Computed values

| Compound | System | Functional | Remark | Gibbs energy barrier at 25 °C (largest rise from the reactants or any minimum reached first) [kJ/mol] | Log10 of the Eyring rate per bond in s⁻¹ (25 °C, 1 mol/L of etchant) |
|---|---|---|---|---|---|
| the aqueous cleavage of the Ge-Si bond of Ge(SiH3)2(OH)-SiH3 (a cluster model of SiGe) by acid hydrolysis with H3O⁺ | 3 further explicit waters, etchant at 1 mol/L, direct path with no adduct | r²SCAN-D4/SMD//B3LYP-D4 | this method missed its lab check; probably too high, as the hydronium must stay beside the bond; ωB97M-V's barriers for Ge and SiGe are far above those from measured etch rates | 174.4 | -17.8 |